Simulation summary

- SiCl2CH2CHCH2 on Si-terminated CoSi2(111): rev-vdW-DF2 maximum Si-Cl bond length within the adsorbate 2.12 Å